DFT results

compound; symmetry; functional; result; experimental value
trigonal boron monoselenide; #164; r2SCAN+D3(BJ); "volumetric mass density 4.551 g cm⁻³; average nearest-neighbour interatomic distance 1.885 angstrom; length of lattice vector a 3.252 angstrom; avg. NN distance at the Se site (3 neighbors) 2.090 angstrom"; -
hexagonal NdHI2; #194; rVV10; "volumetric mass density 5.793 g cm⁻³; average nearest-neighbour interatomic distance 2.814 angstrom; length of lattice vector a 4.150 angstrom; unit-cell parameter c 15.34 angstrom; avg. NN distance at the Nd site (3 neighbors) 2.396 angstrom"; -
tetragonal Zn2LaInSi; #107; r²SCAN; "volumetric mass density 6.589 g cm⁻³; average nearest-neighbour interatomic distance 2.712 angstrom; length of lattice vector a 4.388 angstrom; unit-cell parameter c 10.80 angstrom; avg. NN distance at the Zn site (8 neighbors) 2.853 angstrom"; -
GeS2; P63mc; r2SCAN+D3(BJ); "volumetric mass density 3.836 g cm⁻³; average nearest-neighbour interatomic distance 2.402 angstrom; length of lattice vector a 3.407 angstrom; unit-cell parameter c 11.78 angstrom; avg. NN distance at the Ge site (6 neighbors) 2.402 angstrom"; GeS2 (phase not stated): density 2.94 g/cm³ (287 K)